Computed values

TaP (I41md), free-standing 1.14 nm thick (001) film, 8 atomic layers, unlike faces with the top one Ta-terminated, with 9 Cl atoms/nm² adsorbed in an ordered layer on the top face / r2SCAN (remark: not checked against measurements; for the clean film: magnetic here, unlike the bulk, perhaps spuriously) / adsorption energy per Cl atom (against ½ Cl2, negative if bound, without zero-point energy): -3.62 eV